Simulation summary

compound; symmetry; theory; remark; result
NiAg; R-3m; PBEsol; doubtful; "density of states within about 0.2 eV of the Fermi energy 0.992 states/eV per atom; spin polarization near the Fermi level -42.91 %"
InLiS; P4/mmm; PBEsol; -; density of states within about 0.2 eV of the Fermi energy 0.310 states/eV per atom